Ag<sub>15</sub>Al<sub>7</sub>Cm[BO<sub>3</sub>(OH)](BO<sub>4</sub>)<sub>7</sub> in P1
functional: r²SCAN
formation energy: -1.9 eV/atom

MoPoO<sub>5</sub> in P2<sub>1</sub>/c
functional: r²SCAN
formation energy with respect to competing phases: 6 meV per atom

Hf<sub>3</sub>AgB<sub>4</sub>Bi<sub>2</sub> in P-6m2
functional: GGA-PBEsol
ρ<sub>calc</sub>: 11.62 g/cm³
formation energy with respect to competing phases: 119 meV per atom
N(E<sub>F</sub>): 0.32 per eV per atom

Sr2CoMnSi2O10 in P21
functional: r²SCAN
average volume per atom: 12 Å³ per atom

zirconium niobium germanide Zr<sub>2</sub>NbGe<sub>2</sub> in P4/mbm
functional: r²SCAN
average volume per atom: 18 Å³ per atom

MnGe<sub>2</sub>O<sub>6</sub> in P4<sub>2</sub>/mnm
functional: r2SCAN+U+rVV10
ρ<sub>calc</sub>: 5.91 g/cm³
formation energy with respect to competing phases: 0 meV per atom

nickel aluminum silicide Ni<sub>3</sub>Al<sub>2</sub>Si<sub>3</sub> in R3m
functional: r²SCAN
formation energy: -0.5 eV/atom

Hf<sub>2</sub>Ti<sub>2</sub>RuIr<sub>3</sub> intermetallic in Amm2
functional: OFR2
average volume per atom: 16 Å³ per atom